Simulation summary

Compound & Space group & System & Functional & Remark & Result \\
\hline
low-density amorphous InGaZnO$_{4}$ (5.53 g/cm³) & - & O atom (bonded to 1 In, 1 Ga and 1 Zn; 3.35 Å from the defect) at an O vacancy holding one H (charge +1; as H on metal; the missing O was bonded to 2 In, 1 Ga and 1 Zn; nearest metals Ga at 1.8 Å, In at 2.2 Å, In at 2.6 Å, Zn at 3.6 Å and Zn at 3.7 Å) & LAK on r²SCAN geometries & such values missed their lab check; a learned potential made the glass; includes a lasting rearrangement of the glass & ¹⁷O quadrupolar coupling constant C_Q -4.49 MHz \\
H-covered Si(001)-2×1 & - & band of the twist of GeH2 bonded to two Si (mixed with the wag of GeH2 bonded to two Si; one mode per cell) at the reacting site before the step H* + H* → H2(g) (with one atom from each of two neighbouring top atoms that aren't dimerised (SiH-H and GeH-H); each site atom also has an outer H), 2.4 nm² cell & PBEsol & not checked against measurements & I$_{IR}$ per cell (E ⊥ surface) 0.0 km/mol \\
one N atom replacing one O atom in amorphous In-Ga-Zn oxide (In:Ga:Zn atomic ratio 4:1:1) & - & O site with d(O–Ga) = 1.82 Å and d(O–In) = 2.11, 2.17 Å in the defect-free cell & r²SCAN & a learned potential made the glass; not checked against measurements, and a related check on crystals missed; a single hole may be bound too weakly; one site in one model & (0/+) thermodynamic transition level below the conduction band edge 0.75 eV; (−/0) thermodynamic transition level below the conduction band edge 0.10 eV; (0/+) thermodynamic transition level above the valence band edge 0.47 eV; (−/0) thermodynamic transition level above the valence band edge 1.12 eV \\
CH$_{2}$COH(ads) → CH$_{2}$CO(ads) + H(ads) on the Ir(111) surface & - & - & rev-vdW-DF2 & not checked against measurements & reaction energy for separately adsorbed reactants and products -0.07 eV \\
α-quartz silica & P3$_{2}$21 & F$_\text{O}$–F$_\text{O}$ center, charge 0, atom: F with 1 Si at 1.58 Å, part of the defect & HSE06 ΔSCF on r²SCAN geometries & such values missed their lab check, which had only other elements & F 1s core-level shift with respect to F_O in the +1 charge state -3.84 eV \\
TiSi$_{2}$ (titanium disilicide) & Fddd & unsupported (001) film with a thickness of 1.07 nm, made, a shortest and c longest, 5 atomic planes, 5.1 ordered N adatoms per nm² on the top side, I ∥ [100] at 300 K & r²SCAN & not checked against measurements & ballistic conductance normalised to width 5.71 G₀/nm; ballistic conductance per unit cross-sectional area 0.415 ×10¹⁵ S/m²; ratio of ballistic conductance per cross-sectional area to that of the bulk 0.620; bulk-normalized conductivity (CRTA, same τ as bulk) 0.352 \\
(110) face of bare tungsten & - & ordered monolayer of the alkyne C6H10 (R-C≡CH → RCC* + ½ H2, R = butyl), surface density 4.04 molecules per nm², 2 in each cell & optB88-vdW on rev-vdW-DF2 geometries & not checked against measurements & SAM formation energy per molecule vs the unfunctionalized surface and gas-phase precursor (negative if exothermic) -3.86 eV \\
4H-SiC (P63mc) with Sb on 2.78% of the Si sites (1.3×10²¹ cm⁻³) & - & periodic array of neutral dopants, site beside 4 C (quasi-cubic), at the undoped r2SCAN lattice, site symmetry 3m, no spin-orbit coupling & r²SCAN & not checked against measurements; another form is close in energy, and other methods may prefer it & impurity scattering potential for electrons (rms matrix element times cell volume) at q = 0.79 Å⁻¹ and 0.40 eV from the conduction band edge 9 eV Å³ \\